Calculated properties

| Formula | System | Functional | Remark | Solute segregation energy to the lowest-energy site from a substitutional site in bulk Mo (negative if bound) [eV] |
|---|---|---|---|---|
| Ga at the bcc Mo Σ9 (221)[1-10] symmetric tilt GB | A = 0.89 nm² per solute | RPBE | the same calculation in r2SCAN missed its lab check | -0.80 |